compound & space group & case & method & remark & result \\
\hline
ordered Ga$_{0.6}$Al$_{0.4}$P$_{0.6}$Sb$_{0.4}$ & R3m & - & hybrid DFT (HSE06) & doubtful: it includes the strain energy of another functional's geometry & formation energy from the elements -0.4 eV/atom \\
Mg$_3$S$_2$Se & Cc & neutral Se-on-S antisite defect (site 2 of 2), 72-atom cell, from the pure elements & DFT (PBEsol) & - & energy of formation 0.4 eV \\
MnCaCsCl$_6$ & C2 & (100) surface plane, 6.9 Å film & HSE12 & - & IP 8.3 eV \\
CuNiIrBa & R3m & (11-20) surface plane, 8.4 Å film & HISS & - & theoretical bandgap 0.0 eV \\
GaAl2As3 & Pm & neutral Al-on-As antisite (site 6 of 6), 24-atom cell, from the pure elements & DFT (PBEsol) & doubtful & energy of formation 3.1 eV \\
ZnHgMgS$_3$ & Imm2 & (010) surface plane, 4.0 Å film & hybrid DFT (HSE06) & - & theoretical bandgap 3.0 eV \\
YbNi & Pnma & (010) surface plane, 11.7 Å film & hybrid DFT (HSE06) & doubtful: it includes the strain energy of another functional's geometry & surface energy 1.1 J/m² \\
BiScO$_4$ & Cmmm & Hf atom occupying a Sc lattice site, 1 in 4 & DFT (r2SCAN) & - & unit-cell parameter a 6.792 angstrom; b 6.980 angstrom; unit cell dimension c 3.323 angstrom \\
La3Co2Ni4 & C2/m & (010) surface, 7.9 Å film & DFT (r2SCAN) & - & work function Φ 3.2 eV \\
Al$_3$Sc$_9$O$_2$ & P-3m1 & Sn atom occupying an Al lattice site (site 1 of 2), 1 in 6 & hybrid DFT (HSE06) & doubtful: it includes the strain energy of another functional's geometry & substitutional energy -0.4 eV \\
β1-Ni$_3$Si & - & Sb atom occupying a Si lattice site, 1 in 8 & r2SCAN+rVV10 & doubtful: it includes the strain energy of another functional's geometry & substitutional energy 1.6 eV \\
AlB2-type ZrB$_2$ & P6/mmm & Rh atom occupying a Zr lattice site, 1 in 8 & MS1 & - & density of states within about 0.4 eV of the Fermi energy 0.228 states/eV per atom \\
InSc$_4$Y$_2$N$_7$ & Imm2 & neutral Sc vacancy (site 2 of 4), 28-atom cell & DFT (r2SCAN) & - & average outward breathing displacement of the defect's nearest neighbours 0.160 angstrom; maximum host-atom displacement Δr$_{max}$ 0.182 angstrom \\
Ti$_5$WC$_4$Si$_2$ & P3m1 & neutral Ti vacancy (site 5 of 5), 48-atom cell & hybrid DFT (HSE06) & - & density of states within about 0.4 eV of the Fermi energy 0.255 states/eV per atom \\
ordered CdS$_{0.5}$Se$_{0.5}$ & P3m1 & - & HSE06@PBE & - & theoretical minimum vertical band gap 1.540 eV \\
CuNiLi$_2$O$_4$ & P2/m & - & DFT (r2SCAN) & - & density of states within about 0.4 eV of the Fermi energy 0.162 states/eV per atom \\
Co$_3$Rh$_3$MoTa & P-6m2 & neutral Rh-on-Co antisite defect, 24-atom cell & HSE12 & - & density of states within about 0.4 eV of the Fermi energy 0.288 states/eV per atom; spin polarisation in the vicinity of the Fermi level -7.15 %; largest local spin magnetic moment μ$_{spin}$ 2.111 μB \\
Cr$_4$InAuS$_8$ & F-43m & neutral Cr self-interstitial, 28-atom cell & DFT (r2SCAN) & - & maximum host-atom displacement Δr$_{max}$ 0.714 angstrom \\
TiSc$_3$N$_4$ & Cmmm & neutral N vacancy (next to 4 Sc and 2 Ti), 32-atom cell, from the pure elements & r2SCAN+D3(BJ)-ATM & - & energy of formation 4.2 eV \\
Zn$_3$PtCa & Cmcm & (110) surface plane, 20.5 Å film & SOGGA & - & work function Φ 4.0 eV \\
TiCu$_2$Te$_3$ & - & I atom occupying a Te lattice site (next to 3 Cu and 2 Ti) in a sheet, 8.33% I & DFT (r2SCAN) & doubtful & work function Φ 4.2 eV \\
CoTa$_5$ & Cmmm & (010) surface plane, 6.6 Å film & DFT (PBEsol) & - & density of states within about 0.2 eV of the Fermi energy 1.049 states/eV per atom \\
SiBi4Te7 & P-3m1 & - & rVV10 & - & K$_0$ 35 GPa \\
HgBeS$_2$ & Pna2$_1$ & (100) surface plane, 16.0 Å film & hybrid DFT (HSE06) & - & mean nearest-neighbour distance 2.181 angstrom; z$_{max}$ − z$_{min}$ of the slab's atomic positions 14.50 angstrom; shortest interatomic distance 1.984 angstrom \\